Calculated properties

compound & space group & case & method & result & experiment \\
\hline
monoclinic InGaAlP₃ & Cm, monoclinic & external pressure of 4 GPa & HSE06@PBE & calculated lowest direct band-gap energy E_dir 2.369 eV & - \\
WMoAl10 & P312 & +2% uniaxial strain along [11-20] & LAK & calculated band gap E_g 0.0 eV & - \\
CuPt-ordered GaP₀.₅As₀.₅ & R3m, rhombohedral & +2% uniaxial deformation along [112̄0], cell otherwise fixed & PBE0@PBE & calculated lowest direct band-gap energy E_dir 1.901 eV & GaP0.5As0.5 (alloy, F-43m): smallest direct gap = 2.04 eV (polycrystal, 1e+17 carriers per cm³, 300 K, electroreflectance) \\
Si4GeSn3 & R3m & +1.6% biaxial strain in the (0001) plane & DFT (PBEsol) & a-axis length 4.189 Å; unit-cell edge length c 40.85 Å; D_calc 4.343 g/cc; average nearest-neighbour interatomic distance 2.502 Å; minimum first-shell distance around Si 2.352 Å; longest Si–X distance (X = first-shell neighbor) 2.588 Å & - \\
Ta2AsP & Imm2 & -3% biaxial strain in the (001) plane & DFT (r2SCAN) & a-axis length 3.264 Å; unit-cell parameter b 3.300 Å; unit-cell edge length c 11.94 Å; D_calc 12.09 g/cc; average nearest-neighbour interatomic distance 2.523 Å; minimum first-shell distance around P 2.509 Å & - \\
Hf4TiC5 & Immm & - & DFT-LDA & D(E) averaged from about 0.2 eV below to about 0.2 eV above E_F 0.146 states/eV per atom & - \\
CdPbTeSe & P-6m2 & - & vdW-DF-C09 & D(E) averaged from about 0.2 eV below to about 0.2 eV above E_F 0.061 states/eV per atom & - \\
rhombohedral LaAgO₂ & R3̄m, rhombohedral & - & PET-OMAD-S (machine-learned potential) & average volume per atom 19 Å3/atom & - \\